Calculated properties

Si, indium-chromium pair (In_Si–Crᵢ), charge +1, spin 2, about Cs symmetry, nucleus: Si with 3 Si at 2.34 to 2.37 Å, 1 In at 2.58 Å and 1 Cr at 2.85 Å, 2.85 Å from the atom with the most spin
functional: PBEsol on HSE06 geometries
net spin on the atom (in its Voronoi cell): 0.069 electrons

the reaction CHCCHCHCC* → CCCHCHCC* + H* on Rh(100)
functional: harmonic transition-state theory on rev-vdW-DF2
remark: this method missed its lab check on barriers
log10 of the forward rate constant in s⁻¹ (200 °C): 6.2
log10 of the forward rate constant in s⁻¹ (300 °C): 7.5
log10 of the forward rate constant in s⁻¹ (400 °C): 8.4
log10 of the backward rate constant in s⁻¹ (300 °C, per site at unit coverages): 7.0

greenockite (CdS), rhodium replacing cadmium, under the most favourable growth conditions for the dopant, Δμ_Rh = -0.24 eV and Δμ_Cd = -0.64 eV relative to the elemental phases
functional: r2SCAN+rVV10 with HSE06 band edges
remark: not checked against measurements
formation energy with Fermi level at valence band top (charge +2): 1.08 eV
formation energy with Fermi level at valence band top (charge +1): 1.30 eV
formation energy with Fermi level at valence band top (charge 0): 1.96 eV
formation energy with Fermi level at valence band top (charge -1): 4.26 eV
formation energy with Fermi level in mid gap: 1.96 eV

a 2-atom Sn cluster on bare C54-TiSi2(001), lowest form found, unreacted with the surface
functional: GGA-PBEsol
remark: the same calculation in r2SCAN+rVV10 missed its lab check; the thin slab distorts; the surface is metastable, as it has a lower form
binding energy per atom against isolated adatoms (positive if bound): -0.02 eV
energy to detach one atom as an isolated adatom: -0.04 eV

Ni₃Si (Pm-3m, no. 221), vacancy-mediated zinc diffusion, on the Ni sublattice, in a pair with one Ni vacancy
functional: optB86b-vdW on r2SCAN geometries
remark: the same calculation in r2SCAN missed its lab check; an upper bound
activation energy of diffusion at a fixed vacancy concentration: 0.83 eV

monoclinic HfO₂ (P2₁/c, no. 14), scandium-vacancy pair (Sc_Hf–V_O), charge 0, spin 1/2, on the O site with 3 Hf at a mean 2.08 Å, about C1 symmetry, nucleus: Hf with 6 O at 2.04 to 2.22 Å, 3.43 Å from the atom with the most spin
functional: r2SCAN on HSE06 geometries
remark: hardly checked against measurements for such a metal; the orbital term is left out, and may be large; the isotropic part lacks core polarization
isotropic ¹⁷⁷Hf hyperfine coupling a: 83.3 MHz
axial ¹⁷⁷Hf hyperfine coupling b (A∥ = a + 2b): 9.21 MHz

clean InP(110) slab, etch step *In + *PH2 + HBr(g) → *In-Br + PH3(g) (HBr turning PH2 into PH3; once the site has reacted with 2 HBr), surface unit cell of 1.47 nm²
functional: r2SCAN+rVV10
remark: not checked against measurements; a better way to the gas may need less; the reference surface relaxed to a lower form
desorption energy of the gaseous product: 1.21 eV

Ge(100)-(2×1), with one OH and one H on each dimer, and every OH on the same side of the row, C atom (in C2H6Ga; bonded to 3 H and Ga; one of 2 alike) of the adsorbed product of the step O-H* + GaMe3 → O-GaMe2* + CH4, coverage 0.78 per nm²
functional: HSE06 ΔSCF on r2SCAN+rVV10 geometries
remark: its lab check passed, but had no case like this; the product may have lower forms
core-level C 1s binding energy (from the vacuum level of the adsorbate-free surface, calibrated to one measured line): 288.35 eV